| compound | space group | method | remark | alloy formation enthalpy from the Pm parent compounds TiNb2TaO8 and TiV2TaO8 [meV per atom] |
|---|---|---|---|---|
| TiNbVTaO8 | Pm | DFT-PBEsol | doubtful: the cell and its end members may not have kept one structure | -15.63 |